First-principles data

Ru (0001), bare, reaction Ni(dmap)2 → C10H23N2NiO2* + H* (by C-H scission; Ni(dmap)2 = bis(1-dimethylamino-2-propoxo)nickel), in-plane cell area 1.57 nm², pressure of the gas 10 Pa | transition-state theory on rev-vdW-DF2//r²SCAN+rVV10 (remark: this method missed its lab check on sticking probabilities; its electronic state is in doubt; the adsorbed molecule has a nearly broken bond; with estimated vibrations) | Arrhenius activation energy for reaction from the adsorbed state (250 °C): 0.33 eV | common logarithm of the forward reaction rate coefficient (per second, from the adsorbed state) at 250 °C: 9.8
bare TiN(100), bis(N,N'-diisopropylacetamidinato)manganese adsorbed, 1.78 nm² cell | rev-vdW-DF2//r²SCAN+rVV10 (remark: not checked against measurements) | energy change on adsorption of the intact molecule (negative if bound): -2.12 eV